Computed values

Compound & Case & Method & Remark & Result \\
\hline
amorphous In-Ga-Zn oxide (In:Ga:Zn = 3:1:1) & O atom (neighbours In at 2.04 Å (which has 4 O), In at 2.12 Å (5 O), In at 2.15 Å (5 O); 2.58 Å from the defect) at an O vacancy (charge +2; the missing O was bonded to 3 In; nearest metals In at 2.4 Å, In at 2.5 Å, In at 3.0 Å, Zn at 3.1 Å and In at 3.2 Å), 1 eV broadening, energy scale calibrated to ZnO's measured peak & LAK with a full core hole on r2SCAN geometries & not checked against measurements; a learned potential made the glass & peak cross-section of the O K-edge absorption (1st of 2 peaks) 1.17 Mb; peak cross-section of the O K-edge absorption (2nd of 2 peaks) 0.68 Mb \\
amorphous indium gallium zinc oxide with an atomic ratio of In:Ga:Zn = 2:3:1 & O atom (neighbours Ga at 1.83 Å (which has 4 O), Ga at 1.99 Å (5 O), In at 2.18 Å (6 O)), defect-free, quenched sample 7, 1 eV broadening, energy scale calibrated to ZnO's measured peak & r2SCAN with half a core hole & not checked against measurements; a learned potential made the glass & peak cross-section of the O K-edge absorption (1st of 3 peaks) 0.93 Mb; peak cross-section of the O K-edge absorption (2nd of 3 peaks) 1.07 Mb; peak cross-section of the O K-edge absorption (3rd of 3 peaks) 0.45 Mb \\
amorphous In-Zn-O with In:Zn = 1:2 & O atom (neighbours Zn at 1.94 Å (which has 4 O), Zn at 1.97 Å (3 O), Zn at 2.07 Å (4 O), Zn at 2.17 Å (5 O); 2.73 Å from the defect) at an O vacancy (charge +2; the missing O was bonded to 1 In and 3 Zn; nearest metals Zn at 2.0 Å, Zn at 2.2 Å, In at 2.4 Å, Zn at 2.7 Å and Zn at 3.3 Å), 1 eV broadening, energy scale calibrated to ZnO's measured peak & r2SCAN with a full core hole & not checked against measurements; a learned potential made the glass; includes a lasting rearrangement of the glass & peak cross-section of the O K-edge absorption (1st of 3 peaks) 0.89 Mb; peak cross-section of the O K-edge absorption (2nd of 3 peaks) 0.59 Mb; peak cross-section of the O K-edge absorption (3rd of 3 peaks) 0.80 Mb \\
In$_{2}$O$_{3}$ in the amorphous phase & O atom (of a hydroxyl; neighbours In at 2.10 Å (which has 5 O), In at 2.27 Å (6 O); H at 0.981 Å; 0.98 Å from the defect) at interstitial H (charge +1; as a hydroxyl; nearest metals In at 2.6 Å, In at 2.6 Å, In at 2.6 Å, In at 2.7 Å and In at 2.8 Å), 1 eV broadening, energy scale calibrated to ZnO's measured peak & r2SCAN with half a core hole & not checked against measurements; a learned potential made the glass & peak cross-section of the O K-edge absorption (1st of 4 peaks) 0.59 Mb; peak cross-section of the O K-edge absorption (2nd of 4 peaks) 1.16 Mb; peak cross-section of the O K-edge absorption (3rd of 4 peaks) 1.06 Mb; peak cross-section of the O K-edge absorption (4th of 4 peaks) 0.43 Mb \\
a-InGaZnO$_{4}$ (cooling rate 3 K/ps) & O atom (neighbours Ga at 1.88 Å (which has 4 O), Zn at 1.93 Å (4 O), Zn at 2.08 Å (4 O), Zn at 2.11 Å (4 O); 2.5 Å from the defect) at an O vacancy (charge +2; the missing O was bonded to 1 In, 1 Ga and 2 Zn; nearest metals Zn at 2.1 Å, In at 2.2 Å, Zn at 2.3 Å, Ga at 2.6 Å and Ga at 3.6 Å), 1 eV broadening, energy scale calibrated to ZnO's measured peak & r2SCAN with a full core hole & not checked against measurements; a learned potential made the glass; includes a lasting rearrangement of the glass & peak cross-section of the O K-edge absorption (1st of 3 peaks) 1.17 Mb; peak cross-section of the O K-edge absorption (2nd of 3 peaks) 1.00 Mb; peak cross-section of the O K-edge absorption (3rd of 3 peaks) 0.62 Mb \\
amorphous Ga-Zn oxide (Ga:Zn = 5:1) & O atom (neighbours Ga at 1.87 Å (which has 4 O), Ga at 1.88 Å (4 O), Zn at 1.93 Å (4 O); 2.53 Å from the defect) at an O vacancy (charge 0; the missing O was bonded to 2 Ga and 1 Zn; nearest metals Ga at 1.6 Å, Ga at 1.6 Å, Zn at 2.3 Å, Ga at 2.9 Å and Ga at 3.2 Å), 1 eV broadening, energy scale calibrated to ZnO's measured peak & LAK with a full core hole on r2SCAN geometries & not checked against measurements; a learned potential made the glass & peak cross-section of the O K-edge absorption (1st of 3 peaks) 1.20 Mb; peak cross-section of the O K-edge absorption (2nd of 3 peaks) 0.92 Mb; peak cross-section of the O K-edge absorption (3rd of 3 peaks) 0.39 Mb \\
amorphous indium gallium zinc oxide with an atomic ratio of In:Ga:Zn = 2:1:3 & O atom (neighbours Ga at 1.87 Å (which has 4 O), In at 2.22 Å (5 O), In at 2.22 Å (5 O), In at 2.23 Å (6 O)), defect-free, quenched sample 3, 1 eV broadening, energy scale calibrated to ZnO's measured peak & r2SCAN with a full core hole & not checked against measurements; a learned potential made the glass & peak cross-section of the O K-edge absorption (1st of 4 peaks) 1.00 Mb; peak cross-section of the O K-edge absorption (2nd of 4 peaks) 0.91 Mb; peak cross-section of the O K-edge absorption (3rd of 4 peaks) 0.70 Mb; peak cross-section of the O K-edge absorption (4th of 4 peaks) 0.37 Mb \\
amorphous In-Ga-O with In:Ga = 1:5 & O atom (neighbours Ga at 1.78 Å (which has 4 O), Ga at 1.98 Å (5 O), In at 2.11 Å (6 O)), defect-free, quenched sample 3, 1 eV broadening, energy scale calibrated to ZnO's measured peak & r2SCAN with a full core hole & not checked against measurements; a learned potential made the glass & peak cross-section of the O K-edge absorption (1st of 4 peaks) 1.19 Mb; peak cross-section of the O K-edge absorption (2nd of 4 peaks) 0.81 Mb; peak cross-section of the O K-edge absorption (3rd of 4 peaks) 0.63 Mb; peak cross-section of the O K-edge absorption (4th of 4 peaks) 0.41 Mb \\
amorphous In-Zn-O with In:Zn = 2:1 & mean spectrum of 8 random O atoms, defect-free, quenched sample 5, 1 eV broadening, energy scale calibrated to ZnO's measured peak & r2SCAN with half a core hole & not checked against measurements; a learned potential made the glass & peak cross-section of the O K-edge absorption (1st of 2 peaks) 0.91 Mb; peak cross-section of the O K-edge absorption (2nd of 2 peaks) 0.87 Mb \\
amorphous Ga-Zn oxide (Ga:Zn = 1:1) & O atom (neighbours Ga at 1.91 Å (which has 5 O), Zn at 2.01 Å (5 O), Zn at 2.06 Å (4 O), Zn at 2.07 Å (4 O); 2.72 Å from the defect) at an O vacancy (charge 0; the missing O was bonded to 2 Ga and 1 Zn; nearest metals Ga at 1.5 Å, Ga at 1.6 Å, Zn at 2.3 Å, Zn at 3.3 Å and Ga at 3.6 Å), 1 eV broadening, energy scale calibrated to ZnO's measured peak & r2SCAN with a full core hole & not checked against measurements; a learned potential made the glass & peak cross-section of the O K-edge absorption (1st of 2 peaks) 1.30 Mb; peak cross-section of the O K-edge absorption (2nd of 2 peaks) 0.77 Mb \\
amorphous indium gallium zinc oxide with an atomic ratio of In:Ga:Zn = 1:3:2 & O atom (neighbours Ga at 1.82 Å (which has 4 O), Zn at 2.04 Å (4 O), In at 2.07 Å (5 O)), defect-free, quenched sample 7, 1 eV broadening, energy scale calibrated to ZnO's measured peak & LAK with a full core hole on r2SCAN geometries & not checked against measurements; a learned potential made the glass & peak cross-section of the O K-edge absorption (1st of 4 peaks) 0.78 Mb; peak cross-section of the O K-edge absorption (2nd of 4 peaks) 0.85 Mb; peak cross-section of the O K-edge absorption (3rd of 4 peaks) 0.70 Mb; peak cross-section of the O K-edge absorption (4th of 4 peaks) 0.40 Mb \\
amorphous Ga-Zn-O with Ga:Zn = 1:5 & O atom (of a hydroxyl; neighbours Zn at 2.02 Å (which has 4 O), Zn at 2.11 Å (5 O), Zn at 2.12 Å (4 O); H at 0.968 Å; 0.97 Å from the defect) at interstitial H (charge +1; as a hydroxyl; nearest metals Zn at 2.3 Å, Zn at 2.4 Å, Zn at 2.5 Å, Zn at 2.7 Å and Zn at 2.7 Å), 1 eV broadening, energy scale calibrated to ZnO's measured peak & r2SCAN with a full core hole & not checked against measurements; a learned potential made the glass; includes a lasting rearrangement of the glass & peak cross-section of the O K-edge absorption (1st of 2 peaks) 1.44 Mb; peak cross-section of the O K-edge absorption (2nd of 2 peaks) 0.69 Mb \\
amorphous indium gallium zinc oxide with an atomic ratio of In:Ga:Zn = 1:2:1 & O atom (of a hydroxyl; neighbours Ga at 1.89 Å (which has 5 O), Zn at 2.00 Å (4 O); H at 0.976 Å; 0.98 Å from the defect) at interstitial H (charge +1; as a hydroxyl; nearest metals Ga at 2.4 Å, Zn at 2.6 Å, Ga at 2.7 Å, Ga at 3.3 Å and In at 3.4 Å), 1 eV broadening, energy scale calibrated to ZnO's measured peak & r2SCAN with half a core hole & not checked against measurements; a learned potential made the glass & peak cross-section of the O K-edge absorption (the only peak) 1.99 Mb \\
amorphous In-Ga oxide (In:Ga = 1:1) & O atom (neighbours Ga at 1.85 Å (which has 4 O), In at 2.15 Å (5 O), In at 2.22 Å (6 O), In at 2.23 Å (5 O); 1.47 Å from the defect) at an O vacancy (charge +2; the missing O was bonded to 3 In and 1 Ga; nearest metals In at 2.0 Å, In at 2.1 Å, Ga at 2.3 Å, In at 2.5 Å and Ga at 3.3 Å), 1 eV broadening, energy scale calibrated to ZnO's measured peak & LAK with a full core hole on r2SCAN geometries & not checked against measurements; a learned potential made the glass & peak cross-section of the O K-edge absorption (1st of 3 peaks) 1.15 Mb; peak cross-section of the O K-edge absorption (2nd of 3 peaks) 0.80 Mb; peak cross-section of the O K-edge absorption (3rd of 3 peaks) 0.55 Mb \\
amorphous Ga2O3 & O atom (neighbours Ga at 1.84 Å (which has 4 O), Ga at 1.85 Å (4 O), Ga at 2.11 Å (6 O); 3.77 Å from the defect) at an O vacancy (charge +2; the missing O was bonded to 3 Ga; nearest metals Ga at 1.6 Å, Ga at 2.5 Å, Ga at 2.7 Å, Ga at 3.2 Å and Ga at 3.3 Å), 1 eV broadening, energy scale calibrated to ZnO's measured peak & LAK with a full core hole on r2SCAN geometries & not checked against measurements; a learned potential made the glass & peak cross-section of the O K-edge absorption (1st of 4 peaks) 0.85 Mb; peak cross-section of the O K-edge absorption (2nd of 4 peaks) 1.14 Mb; peak cross-section of the O K-edge absorption (3rd of 4 peaks) 0.74 Mb; peak cross-section of the O K-edge absorption (4th of 4 peaks) 0.44 Mb \\
amorphous indium gallium zinc oxide with an atomic ratio of In:Ga:Zn = 4:1:1 & O atom (neighbours In at 2.09 Å (which has 4 O), In at 2.17 Å (6 O), In at 2.19 Å (5 O), In at 2.27 Å (6 O)), defect-free, quenched sample 7, 1 eV broadening, energy scale calibrated to ZnO's measured peak & r2SCAN with a full core hole & not checked against measurements; a learned potential made the glass & peak cross-section of the O K-edge absorption (1st of 3 peaks) 1.03 Mb; peak cross-section of the O K-edge absorption (2nd of 3 peaks) 0.76 Mb; peak cross-section of the O K-edge absorption (3rd of 3 peaks) 0.74 Mb \\
amorphous indium gallium zinc oxide with an atomic ratio of In:Ga:Zn = 5:1:6 & O atom (neighbours Zn at 1.88 Å (which has 3 O), Zn at 1.95 Å (5 O), Zn at 2.03 Å (4 O), In at 2.18 Å (5 O)), defect-free, quenched sample 5, 1 eV broadening, energy scale calibrated to ZnO's measured peak & LAK with a full core hole on r2SCAN geometries & not checked against measurements; a learned potential made the glass & peak cross-section of the O K-edge absorption (1st of 5 peaks) 0.61 Mb; peak cross-section of the O K-edge absorption (2nd of 5 peaks) 0.88 Mb; peak cross-section of the O K-edge absorption (3rd of 5 peaks) 0.84 Mb; peak cross-section of the O K-edge absorption (4th of 5 peaks) 0.46 Mb; peak cross-section of the O K-edge absorption (5th of 5 peaks) 0.41 Mb \\
amorphous Ga-Zn-O with Ga:Zn = 2:1 & O atom (neighbours Ga at 1.90 Å (which has 4 O), Ga at 1.90 Å (4 O), Ga at 1.95 Å (4 O); 2.37 Å from the defect) at an O vacancy (charge +2; the missing O was bonded to 2 Ga and 2 Zn; nearest metals Ga at 2.2 Å, Zn at 2.4 Å, Ga at 2.4 Å, Zn at 2.7 Å and Zn at 2.8 Å), 1 eV broadening, energy scale calibrated to ZnO's measured peak & LAK with a full core hole on r2SCAN geometries & not checked against measurements; a learned potential made the glass & peak cross-section of the O K-edge absorption (1st of 4 peaks) 1.25 Mb; peak cross-section of the O K-edge absorption (2nd of 4 peaks) 0.60 Mb; peak cross-section of the O K-edge absorption (3rd of 4 peaks) 0.68 Mb; peak cross-section of the O K-edge absorption (4th of 4 peaks) 0.69 Mb \\
amorphous indium gallium zinc oxide with an atomic ratio of In:Ga:Zn = 10:1:1 & O atom (neighbours In at 2.06 Å (which has 5 O), In at 2.11 Å (5 O), In at 2.15 Å (5 O)), defect-free, quenched sample 5, 1 eV broadening, energy scale calibrated to ZnO's measured peak & LAK with a full core hole on r2SCAN geometries & not checked against measurements; a learned potential made the glass & peak cross-section of the O K-edge absorption (1st of 2 peaks) 0.82 Mb; peak cross-section of the O K-edge absorption (2nd of 2 peaks) 0.75 Mb \\
amorphous In-Ga-Zn oxide (In:Ga:Zn = 1:3:6) & mean spectrum of 8 random O atoms, defect-free, quenched sample 6, 1 eV broadening, energy scale calibrated to ZnO's measured peak & r2SCAN with half a core hole & not checked against measurements; a learned potential made the glass & peak cross-section of the O K-edge absorption (the only peak) 1.10 Mb \\
amorphous In-Zn-O with In:Zn = 1:5 & O atom (neighbours Zn at 1.96 Å (which has 4 O), Zn at 1.96 Å (4 O), Zn at 2.00 Å (4 O), Zn at 2.08 Å (5 O)), defect-free, quenched sample 5, 1 eV broadening, energy scale calibrated to ZnO's measured peak & r2SCAN with half a core hole & not checked against measurements; a learned potential made the glass & peak cross-section of the O K-edge absorption (1st of 2 peaks) 1.43 Mb; peak cross-section of the O K-edge absorption (2nd of 2 peaks) 0.62 Mb \\
amorphous Ga-Zn-O with Ga:Zn = 1:2 & O atom (of a hydroxyl; neighbours Zn at 2.04 Å (which has 4 O), Zn at 2.05 Å (4 O), Zn at 2.12 Å (4 O); H at 0.979 Å; 0.98 Å from the defect) at interstitial H (charge +1; as a hydroxyl; nearest metals Zn at 2.3 Å, Zn at 2.4 Å, Ga at 2.5 Å, Zn at 2.5 Å and Zn at 2.5 Å), 1 eV broadening, energy scale calibrated to ZnO's measured peak & LAK with a full core hole on r2SCAN geometries & not checked against measurements; a learned potential made the glass & peak cross-section of the O K-edge absorption (1st of 2 peaks) 1.23 Mb; peak cross-section of the O K-edge absorption (2nd of 2 peaks) 1.29 Mb \\
amorphous In-Ga-O with In:Ga = 2:1 & O atom (neighbours Ga at 1.91 Å (which has 4 O), Ga at 1.97 Å (5 O), In at 2.23 Å (5 O), In at 2.26 Å (5 O); 2.9 Å from the defect) at an O vacancy (charge +2; the missing O was bonded to 2 In and 1 Ga; nearest metals Ga at 1.8 Å, In at 2.5 Å, In at 2.6 Å, In at 2.9 Å and In at 3.4 Å), 1 eV broadening, energy scale calibrated to ZnO's measured peak & LAK with a full core hole on r2SCAN geometries & not checked against measurements; a learned potential made the glass; includes a lasting rearrangement of the glass & peak cross-section of the O K-edge absorption (1st of 4 peaks) 1.28 Mb; peak cross-section of the O K-edge absorption (2nd of 4 peaks) 0.59 Mb; peak cross-section of the O K-edge absorption (3rd of 4 peaks) 0.56 Mb; peak cross-section of the O K-edge absorption (4th of 4 peaks) 0.48 Mb \\
amorphous In-Ga-O with In:Ga = 1:2 & O atom (neighbours Ga at 1.91 Å (which has 5 O), Ga at 2.00 Å (5 O), In at 2.10 Å (5 O)), defect-free, quenched sample 3, 1 eV broadening, energy scale calibrated to ZnO's measured peak & LAK with a full core hole on r2SCAN geometries & not checked against measurements; a learned potential made the glass & peak cross-section of the O K-edge absorption (1st of 5 peaks) 0.83 Mb; peak cross-section of the O K-edge absorption (2nd of 5 peaks) 0.83 Mb; peak cross-section of the O K-edge absorption (3rd of 5 peaks) 0.90 Mb; peak cross-section of the O K-edge absorption (4th of 5 peaks) 0.60 Mb; peak cross-section of the O K-edge absorption (5th of 5 peaks) 0.48 Mb \\
amorphous indium gallium zinc oxide with an atomic ratio of In:Ga:Zn = 3:2:1 & O atom (neighbours Zn at 1.90 Å (which has 4 O), Zn at 1.99 Å (4 O), In at 2.14 Å (6 O), In at 2.42 Å (6 O)), defect-free, quenched sample 7, 1 eV broadening, energy scale calibrated to ZnO's measured peak & r2SCAN with half a core hole & not checked against measurements; a learned potential made the glass & peak cross-section of the O K-edge absorption (1st of 3 peaks) 1.07 Mb; peak cross-section of the O K-edge absorption (2nd of 3 peaks) 0.84 Mb; peak cross-section of the O K-edge absorption (3rd of 3 peaks) 0.72 Mb \\
amorphous indium gallium zinc oxide with an atomic ratio of In:Ga:Zn = 1:1:2 & O atom (neighbours Zn at 1.95 Å (which has 4 O), Zn at 1.99 Å (5 O), Zn at 2.06 Å (5 O), In at 2.16 Å (6 O)), defect-free, quenched sample 6, 1 eV broadening, energy scale calibrated to ZnO's measured peak & LAK with a full core hole on r2SCAN geometries & not checked against measurements; a learned potential made the glass & peak cross-section of the O K-edge absorption (1st of 4 peaks) 1.12 Mb; peak cross-section of the O K-edge absorption (2nd of 4 peaks) 0.58 Mb; peak cross-section of the O K-edge absorption (3rd of 4 peaks) 0.68 Mb; peak cross-section of the O K-edge absorption (4th of 4 peaks) 0.73 Mb \\
amorphous indium gallium zinc oxide with an atomic ratio of In:Ga:Zn = 2:2:1 & O atom (neighbours Ga at 1.86 Å (which has 4 O), Ga at 1.87 Å (4 O), In at 2.17 Å (6 O)), defect-free, quenched sample 8, 1 eV broadening, energy scale calibrated to ZnO's measured peak & LAK with a full core hole on r2SCAN geometries & not checked against measurements; a learned potential made the glass & peak cross-section of the O K-edge absorption (1st of 2 peaks) 1.13 Mb; peak cross-section of the O K-edge absorption (2nd of 2 peaks) 0.88 Mb \\
amorphous In-Ga oxide (In:Ga = 3:1) & O atom (neighbours In at 2.06 Å (which has 6 O), In at 2.11 Å (6 O), In at 2.20 Å (6 O), In at 2.27 Å (5 O)), defect-free, quenched sample 5, 1 eV broadening, energy scale calibrated to ZnO's measured peak & LAK with a full core hole on r2SCAN geometries & not checked against measurements; a learned potential made the glass & peak cross-section of the O K-edge absorption (1st of 2 peaks) 1.08 Mb; peak cross-section of the O K-edge absorption (2nd of 2 peaks) 0.81 Mb \\